{"compound": "W(NtBu)2(NMe2)2 adsorbed on bare Cu(111)", "system": "coverage 0.67 per nm², intact", "method": "r2SCAN+rVV10", "shortest N-Cu bond length between adsorbate and surface [Å]": 2.10, "largest change in d(W–N) from the free to the adsorbed molecule [Å]": 0.094, "largest change in d(C–N) from the free to the adsorbed molecule [Å]": 0.032, "largest change in d(C–H) from the free to the adsorbed molecule [Å]": 0.012}
{"compound": "SiMe3(NEt2) adsorbed on bare Cu2O(111)", "system": "molecular adsorption, coverage 0.81 nm⁻²", "method": "r2SCAN+rVV10", "remark": "the surface is metastable, as it has a lower form", "shortest N-Cu bond length between adsorbate and surface [Å]": 2.01, "largest change in d(Si–N) from the free to the adsorbed molecule [Å]": 0.110, "largest change in d(C–N) from the free to the adsorbed molecule [Å]": 0.052, "largest change in d(Si–C) from the free to the adsorbed molecule [Å]": -0.018}